Simulation summary

crystal, space group, functional, calculated Eg [eV], experimental value
tetragonal Ag2S4SiSr, I-42m, HSE06, 1.74, band gap 2.08 eV (tetragonal)
CsK2Lu3O6, P63/mmc, HSE06, 4.37, -